Computed values

With SevenNet-l3i5 (machine-learned potential), we obtain for PdCu4Au2 [P-4m2] a mixing enthalpy with respect to P4/mmm PdAu6 and P4/mmm PdCu6 of -27.61 meV atom⁻¹.